Simulation summary

PBEsol predicts that the neutral point defect Ga_Al in MgZnGa₂Al₂O₈ in Imm2, no. 44 (relative to the pure elements, supercell of 28 atoms) has a formation energy of 2.93 eV.
r²SCAN predicts that HfZr₃S₆(010) in C2/m, no. 12 (slab thickness = 16.0 Å) has a work function of 4.04 eV.
rVV10 predicts that MgScCo4B4 in P4/mmm has a density of states within about 0.4 eV of the Fermi level of 0.421 states/eV per atom.
r²SCAN predicts that YIr₂P₂ in P4/nmm, no. 129 has a density of states within about 0.2 eV of the Fermi level of 0.345 states/eV per atom.